Calculated properties

TlPbPrBr6 (P-31c) by r2SCAN+rVV10 => energy separation between the two highest valence bands 0.15 eV
AuBiS$_2$ (P1) by r2SCAN+rVV10 => energy separation between the two highest valence bands 0.46 eV
Rb2CrO4 (Pnma) by r2SCAN => energy separation between the two highest valence bands 0.00 eV
α-diterbium trisulfide by r2SCAN => energy separation between the two highest valence bands 0.00 eV
Br$_4$ClI$_3$K$_8$ (R$\bar{3}$m) by r2SCAN+rVV10 => energy separation between the two highest valence bands 0.00 eV
PoO2 (Fm-3m) by r2SCAN => energy separation between the two highest valence bands 2.31 eV
CdGe$_2$O$_8$Ra$_3$ (P$\bar{3}$m1) by r2SCAN => energy separation between the two highest valence bands 0.00 eV
Br$_6$KLiTh (P$\bar{3}$1c) by r2SCAN+rVV10 => energy separation between the two highest valence bands 0.00 eV
O$_4$SeTl (R$\bar{3}$) by r2SCAN => energy separation between the two highest valence bands 0.38 eV
Ca$_2$FO$_{12}$P$_3$Sr$_3$ (P1) by r2SCAN => energy separation between the two highest valence bands 0.01 eV
LuBi2O4I (P4/mmm) by r2SCAN => energy separation between the two highest valence bands 0.22 eV
PtS$_6$Te$_2$ (C2/m) by r2SCAN+rVV10 => energy separation between the two highest valence bands 0.44 eV
Ag$_3$F$_8$K$_3$Zn (R$\bar{3}$m) by r2SCAN => energy separation between the two highest valence bands 0.00 eV
CsNb4Br11 (Pmma) by r2SCAN+rVV10 => energy separation between the two highest valence bands 0.00 eV
Hf$_2$Li$_6$N$_6$Zr (P$\bar{3}$1m) by r2SCAN => energy separation between the two highest valence bands 0.00 eV
CsMgPbRb (P2$_1$/m) by r2SCAN => energy separation between the two highest valence bands 0.04 eV
Cl$_2$H$_2$Zn (P4$_2$/mmc) by r2SCAN+rVV10 => energy separation between the two highest valence bands 0.00 eV
C12H15NO4 (P-1) by r2SCAN+rVV10 => energy separation between the two highest valence bands 0.26 eV
CaAl2Si2-type As$_2$BaMg$_2$ by r2SCAN+rVV10 => energy separation between the two highest valence bands 0.00 eV
PbCrO$_4$ (lead(II) chromate) (P2$_1$/c) by r2SCAN => energy separation between the two highest valence bands 0.00 eV
Ca$_3$Na$_3$O$_8$Re (R$\bar{3}$m) by r2SCAN => energy separation between the two highest valence bands 0.00 eV
AgAlCs$_2$Sb$_2$ (Ibam) by r2SCAN+rVV10 => energy separation between the two highest valence bands 0.09 eV
BiKO$_7$Zn$_4$ (P6$_3$mc) by r2SCAN => energy separation between the two highest valence bands 0.00 eV
C$_{12}$H$_{12}$Br$_4$N$_2$O$_4$ (C2/c) by r2SCAN+rVV10 => energy separation between the two highest valence bands 0.03 eV
Zr2ON2 (P1) by r2SCAN => energy separation between the two highest valence bands 0.06 eV
Na3In(PO4)2 (C2/m) by r2SCAN => energy separation between the two highest valence bands 0.31 eV
C$_{16}$H$_{13}$N$_3$ (P$\bar{1}$) by r2SCAN+rVV10 => energy separation between the two highest valence bands 0.00 eV
C8H26Br6O4S4Te (P-1) by r2SCAN+rVV10 => energy separation between the two highest valence bands 0.28 eV
Br$_6$Cs$_2$InTl (Fm$\bar{3}$m) by r2SCAN+rVV10 => energy separation between the two highest valence bands 0.92 eV
CuSe$_3$SrY (P2$_1$/m) by r2SCAN+rVV10 => energy separation between the two highest valence bands 0.20 eV
Br$_3$Cs$_2$K (P$\bar{3}$m1) by r2SCAN+rVV10 => energy separation between the two highest valence bands 0.00 eV
Ca(HSeO3)2·H2O (P-1) by r2SCAN => energy separation between the two highest valence bands 0.12 eV